Calculated properties

Within evGW0@r²SCAN, Fe2P2O7 (ferrous pyrophosphate) (C2/m, No. 12) (remark: doubtful: this method may have relaxed the cell to another structure than the given one) is found to have a calculated bandgap energy of 2.98 eV. Cu2Sc8V (C2/m, No. 12) was studied in GGA-PBEsol, where its mean distance d_avg of the 8 nearest atoms from the V site equals 2.823 Å. β-vanadium pentoxide (P2_1/m, No. 11) (+2% axial strain in the [010] direction) was studied in r²SCAN+D3(BJ), where its largest O–ligand distance in the first coordination shell equals 1.897 Å and its average transverse strain equals -0.943 %. HgTe (mercury telluride) (P6_3/mmc, No. 194) (at a pressure of 2 GPa) was studied in WC, where its N(E) within ~0.2 eV of EF equals 0.501 states/eV per atom and its mean Fermi speed equals 3.792 10⁵ m/s. Pb3Mg3SSe5 (P3m1) was studied in r²SCAN, where its calculated bandgap energy equals 0.79 eV. AsAuO6Sr2 (C2/m, No. 12) was studied in MACE-MPA-0 (machine-learned potential), where its lowest q = 0 optical phonon frequency ν_opt (minus sign if imaginary) equals 102.2 cm^-1. Within TASK, Ag2Ba2O2S2Zn (I4/mmm, No. 139) is found to have a directional harmonic mean hole mass ⟨1/mh*⟩⁻¹ of 0.766 m_0. Within rev-vdW-DF2, HfZrTiSnS8 (P2/m) is found to have a cell volume per atom of 21.7 Å³ per atom.